First-principles data

the reaction N2H4* → NH2NH* + H* on Ru(0001) precovered with 2.5 acac per nm², 1.59 nm² cell, acac: acetylacetonate; harmonic transition-state theory on r²SCAN+rVV10//rev-vdW-DF2 (remark: the same calculation in rev-vdW-DF2 missed its lab check on clean surfaces' barriers; the barrier may be too high, as the path starts above the reactants' lowest state); 200 °C forward rate constant, log10(k/s⁻¹): 2.7; 300 °C forward rate constant, log10(k/s⁻¹): 4.7; 400 °C forward rate constant, log10(k/s⁻¹): 6.1; log10 of the site-normalized backward rate constant in s⁻¹ at unit coverages, 300 °C: 7.1
surface reaction CH<sub>3</sub>CH<sub>2</sub>CH<sub>2</sub>C_ads → CH<sub>3</sub>CH<sub>2</sub>CHC_ads + H_ads on single-crystal Mo(110); harmonic transition-state theory on RPBE//rev-vdW-DF2; 200 °C forward rate constant, log10(k/s⁻¹): 9.0; 300 °C forward rate constant, log10(k/s⁻¹): 9.7; 400 °C forward rate constant, log10(k/s⁻¹): 10.1; log10 of the site-normalized backward rate constant in s⁻¹ at unit coverages, 300 °C: 8.3
step in which adsorbed CH<sub>3</sub>C(CH)O and adsorbed O react to give adsorbed CH<sub>3</sub>C(C)O and adsorbed OH on Rh(111); harmonic transition-state theory on rev-vdW-DF2 (remark: this method missed its lab check on barriers); log₁₀(k<sub>1</sub>/s⁻¹), forward step, per site with θ = 1 for each adsorbed reactant, T = 200 °C: -1.1; log₁₀(k<sub>1</sub>/s⁻¹), forward step, per site with θ = 1 for each adsorbed reactant, T = 300 °C: 1.4; log₁₀(k<sub>1</sub>/s⁻¹), forward step, per site with θ = 1 for each adsorbed reactant, T = 400 °C: 3.1; log10 of the site-normalized backward rate constant in s⁻¹ at unit coverages, 300 °C: 3.5